Computed values

[DFT (r2SCAN)] Sn3Y2Si in C222_1, no. 20 (remark: doubtful: it includes the strain energy of another functional's geometry): ΔE_mix vs. I41/amd YSi2 and I41/amd YSn2 = 66.03 meV/atom